Calculated properties

| crystal | system | functional | mean separation of the defect's oxygen atom from 2 neighbouring boron atoms [Å] | total spin magnetic moment [μB] |
|---|---|---|---|---|
| zinc-blende BN | S-O pair (SN–ON), charge 0, Cs symmetry | DFT-r2SCAN | 1.459 | 0 |